Calculated properties

[r2SCAN+D3(BJ)] VPtSe3Te [Cm, no. 8], ε_biax = +3% in the (100) plane: longest Te–X distance (X = first-shell neighbor) = 2.798 Å, (100) out-of-plane strain = -4.443 %